{"compound": "paraelectric antimony sulphoiodide", "space_group": "No. 62", "system": "Si replacing Sb, 1-in-8 replacement", "method": "r2SCAN+D3(BJ)", "total spin magnetic moment of the cell [Bohr magnetons]": 0.998, "highest spin moment of any atom [Bohr magnetons]": 0.267}
{"compound": "rhombohedral Zn4MgCdO6", "space_group": "No. 146", "method": "MACE-MPA-0 (machine-learned potential)", "mean atomic volume [A^3/atom]": 13.0}
{"compound": "tetragonal Ti2CN", "space_group": "No. 123", "method": "MACE-MPA-0 (machine-learned potential)", "ΔH_f [eV atom⁻¹]": -1.37}
{"compound": "tetragonal Hf2CN", "space_group": "No. 123", "method": "r2SCAN+rVV10", "remark": "doubtful: it includes the strain energy of another functional's geometry", "mixing energy relative to HfN and HfC in the Fm-3m structure [meV per atom]": -74.26}
{"compound": "triclinic Cd10SSe9", "space_group": "No. 1", "system": "neutral native Se interstitial, 40 atoms per supercell, pure elements as reference", "method": "DFT (r2SCAN)", "remark": "doubtful: it includes the strain energy of another functional's geometry", "formation energy [eV]": 1.79}
{"compound": "trigonal Sn2S3Se", "space_group": "No. 156", "system": "Te replacing S (site 3 of 3), 1-in-12 replacement", "method": "PBE+D3(BJ)", "theoretical maximum bandgap in the neighbourhood of the Fermi energy [eV]": 0.531, "theoretical HOMO-LUMO energy gap ΔE_HL [eV]": 0.531}
{"compound": "rhombohedral Al4P2AsSb", "space_group": "No. 160", "system": "(11-20) surface, 6.1 Å thick film", "method": "DFT-PBE", "remark": "doubtful: the gap is so narrow that the bands may be crossed or inverted", "theoretical lowest direct bandgap [eV]": 0.105}
{"compound": "monoclinic SnSi4C5", "space_group": "No. 8", "system": "neutral vacant Si site (site 3 of 4), 30 atoms per supercell, pure elements as reference", "method": "DFT-PBEsol", "formation energy [eV]": 7.97}